Computed values

Formula & System & Functional & Closest C(ads)–Ru(surf) contact [angstrom] & Closest H(ads)–Ru(surf) contact [angstrom] & Length of the longest Ru-C bond within the adsorbed species [angstrom] & Maximum C-C bond length within the adsorbate [angstrom] & C–H bond length in the adsorbate [angstrom] \\
\hline
Ru(cymene)(chd) adsorbed on Ru(0001) precovered with 0.6 cymene per nm² & 1.59 nm² cell, chd: 1,3-cyclohexadiene, cymene: p-cymene & rev-vdW-DF2 & 2.25 & 1.95 & 2.33 & 1.54 & 1.15 \\